Simulation summary

formula	symmetry	system	functional	remark	result
Rh2B	No. 62	-	rev-vdW-DF2	-	phonon cutoff frequency ν_max, excluding LO–TO splitting 562 cm-1; zero-point energy 0.046 eV atom⁻¹; phonon entropy at 298 K per mole of formula units 80.7 J/(mol K)
gas-phase ion-pair formation e⁻ + Mo(OMe)4 → Mo(OMe)3⁺ + OCH3⁻ + e⁻	-	-	PBE0-D3(BJ)//ωB97X-D3(BJ)	not checked against measurements; a ground state's spin is unsure	reaction threshold energy from thermochemistry at 0 K 8.14 eV
F-doped Σ9 (114)[1-10] symmetric tilt grain boundary in bcc Mo	-	interstitial, 4.75 solute atoms per nm²	PBEsol + Landauer transport	the same calculation in r2SCAN missed its lab check on pure metals' clean boundaries	ΔRA relative to the clean boundary 0.326 fΩ m²; resistance–area product (RA) 1.17 fΩ m²; R̄ 59.7 %; Landauer G/A 0.5113 ×10¹⁵ S/m²
single Ru adatom on one pseudomorphic layer of Au grown on W(110)	-	-	transition-state theory on RPBE with r²SCAN+rVV10's prefactor	not checked against measurements; the added element's arrangement is assumed	Γ_hop per path in the easiest direction at 25 °C 580000 s⁻¹; Γ_hop per path in the easiest direction at 100 °C 1.3e+07 s⁻¹; Γ_hop per path in the easiest direction at 250 °C 4.2e+08 s⁻¹; Γ_hop per path in the easiest direction at 400 °C 2.9e+09 s⁻¹